Simulation summary

With r2SCAN, we obtain for the (001) surface plane of tetragonal GeO$_{6}$Ti$_{2}$ (space group P4$_{2}$/mnm, tetragonal) (13.2 Å thick film) an ionization potential (IP) of 6.10 eV.
Calculations on the (11$\bar{2}$0) surface plane of rhombohedral BiLuO$_{2}$ (space group R$\bar{3}$m, rhombohedral) (3.4 Å thick film) with HSEsol (remark: doubtful: this k-mesh is coarse for a metal) yield an ionization potential (IP) of 4.05 eV.
With PBEsol, we obtain for the (110) surface plane of triclinic Cs$_{2}$Ge$_{2}$Hg$_{3}$S$_{8}$ (space group P$\bar{1}$, triclinic) (8.0 Å thick film) an ionization potential (IP) of 5.68 eV.
With HSEsol, we obtain for the (100) surface of Cs2UO4 (space group I4/mmm) (6.6 Å film) an ionization potential (IP) of 3.98 eV.
Calculations on a freestanding sheet of trigonal AgGaP$_{2}$Se$_{6}$ (space group P$\bar{3}$1c, trigonal) (2 layers thick) with optPBE-vdW yield an ionization potential (IP) of 5.66 eV.
Calculations on the (11$\bar{2}$0) surface plane of trigonal BaCu$_{2}$Se$_{2}$ (space group P$\bar{3}$m1, trigonal) (6.3 Å thick film) with PBEsol yield an ionization potential (IP) of 3.39 eV.
With sX-LDA, we obtain for the (010) surface plane of monoclinic Ga$_{2}$InP$_{2}$Sb (space group Cm, monoclinic) (6.2 Å thick film) an ionization potential (IP) of 5.55 eV.
Calculations on the (001) surface plane of orthorhombic Ag$_{2}$Se (silver(I) selenide) (space group Pnma, orthorhombic) (13.8 Å thick film) with PBEsol yield an ionization potential (IP) of 5.23 eV.
Calculations on the (001) surface plane of tetragonal Ba$_{2}$GeO$_{4}$ (barium orthogermanate) (space group I4/mmm, tetragonal) (19.4 Å thick film) with MS-PBEl yield an ionization potential (IP) of 2.84 eV.
Calculations on the (010) surface plane of monoclinic Cl$_{5}$Cs$_{2}$Tl$_{3}$ (space group C2/m, monoclinic) (4.6 Å thick film) with PBEsol yield an ionization potential (IP) of 5.15 eV.
With r2SCAN, we obtain for the (001) surface of K2VBr6 (space group C2/m) (11.8 Å film) an ionization potential (IP) of 6.16 eV.
Calculations on a (100)-oriented film of CuLi$_{5}$O$_{4}$ (~10 Å thick, indexed on the ordered crystal's axes, outermost Li replaced by Na) with HSE06 yield an ionization potential (IP) of 2.85 eV.
Calculations on a (010)-oriented film of F$_{4}$NiSr (~7 Å thick, indexed on the ordered crystal's axes, outermost F replaced by Br) with HSE06 yield an ionization potential (IP) of 7.96 eV.
Calculations on a sheet of BiSF (space group Pnma) (2 layers) with LDA yield an ionization potential (IP) of 6.27 eV.
With r2SCAN, we obtain for a sheet of SrPb2O2Cl2 (space group C2/m) (1 layer) an ionization potential (IP) of 6.38 eV.
Calculations on the (11$\bar{2}$0) surface plane of rhombohedral LuPo$_{2}$Tl (space group R$\bar{3}$m, rhombohedral) (8.8 Å thick film) with HSE12s yield an ionization potential (IP) of 4.79 eV.
With HSE06, we obtain for the (100) surface plane of tetragonal GeO$_{4}$Sn (space group I4$_{1}$md, tetragonal) (9.8 Å thick film) an ionization potential (IP) of 8.28 eV.
Calculations on the (11$\bar{2}$0) surface plane of trigonal MgPb$_{2}$SSe$_{2}$ (space group P3m1, trigonal) (8.2 Å thick film) with r2SCAN yield an ionization potential (IP) of 5.14 eV.
With HISS, we obtain for the (001) surface plane of monoclinic CaSe$_{2}$O$_{5}$ (calcium diselenite) (space group C2/c, monoclinic) (10.7 Å thick film) an ionization potential (IP) of 7.88 eV.
With HISS, we obtain for the (100) surface plane of orthorhombic GeOSe$_{2}$Sr (space group P2$_{1}$2$_{1}$2$_{1}$, orthorhombic) (9.3 Å thick film) an ionization potential (IP) of 6.34 eV.
With optB88-vdW, we obtain for a (001)-oriented film of CaSn$_{2}$Te$_{3}$ (thickness ≈ 13 Å, indexed as {110} in the underlying cubic cell, S substituted for the outermost Te) an ionization potential (IP) of 5.16 eV.
With LDA, we obtain for a freestanding sheet of monoclinic S$_{3}$Se$_{2}$TeZr$_{3}$ (space group Cm, monoclinic) (number of layers: 1) (remark: doubtful) an ionization potential (IP) of 5.27 eV.
Calculations on the (010) surface plane of monoclinic ClHORb$_{2}$ (space group P2$_{1}$/m, monoclinic) (4.4 Å thick film) with mTASK yield an ionization potential (IP) of 4.57 eV.
Calculations on the (001) surface of SrSeO3 (space group P21/m) (12.5 Å film) with r2SCAN yield an ionization potential (IP) of 5.78 eV.
Calculations on the (11$\bar{2}$0) surface plane of rhombohedral CdHg$_{3}$Te$_{4}$ (space group R3m, rhombohedral) (11.5 Å thick film) with r2SCAN yield an ionization potential (IP) of 5.16 eV.
Calculations on the (110) surface of CuGe3As4 (space group Pmn21) (10.4 Å film) with PBEsol yield an ionization potential (IP) of 4.67 eV.
Calculations on a freestanding sheet of rhombohedral UO$_{2}$F$_{2}$ (uranyl difluoride) (space group R$\bar{3}$m, rhombohedral) (number of layers: 1) with SOGGA yield an ionization potential (IP) of 8.69 eV.
With HSE06+D3(BJ), we obtain for a freestanding sheet of monoclinic Hf$_{2}$S$_{5}$Te$_{3}$Zr$_{2}$ (space group Pm, monoclinic) (number of layers: 1) an ionization potential (IP) of 5.14 eV.
Calculations on a sheet of LaHCl2 (space group R3m) (3 layers) with rVV10 (remark: doubtful) yield an ionization potential (IP) of 7.70 eV.
With r2SCAN, we obtain for a sheet of C3NH5Br (space group P-1) (1 layer) an ionization potential (IP) of 7.12 eV.
Calculations on the (10$\bar{1}$0) surface plane of rhombohedral Br$_{3}$CsIn (space group R$\bar{3}$, rhombohedral) (9.4 Å thick film) with LDA yield an ionization potential (IP) of 5.54 eV.
With WC, we obtain for a (010)-oriented film of BeS$_{2}$Zn (~12 Å slab cut parallel to {10-10} of the hexagonal parent structure, with Te occupying the outermost S sites) an ionization potential (IP) of 4.29 eV.